Computed values

Q: What does rev-vdW-DF2 give for HfSn₂Te₆ [C2/m]?
A: The formation enthalpy is -0.39 eV per atom.

Q: What does SevenNet-l3i5 (machine-learned potential) give for Ga₂SSe₂ [I4₁md]?
A: The formation enthalpy is -0.58 eV per atom.

Q: What does PBEsol give for GaInNa₂S₄ [I-4]?
A: The formation enthalpy is -0.91 eV per atom.

Task: estimate the HSE06 result for Mg2Zn4TeSSe4 [C2/m].
Answer: formation enthalpy -0.77 eV per atom